Simulation summary

1. Y2Zr2Ir4AlGa (C222, no. 21): HISS (remark: doubtful: the cell and its end members may not have kept one structure) energy of mixing from YZrIr2Al and YZrIr2Ga in the I-4m2 structure 0.733 meV/atom